Computed values

## CuSb2 in Pnnm
LDA results
average DOS within approximately ±0.2 eV of the Fermi level: 0.476 states/eV per atom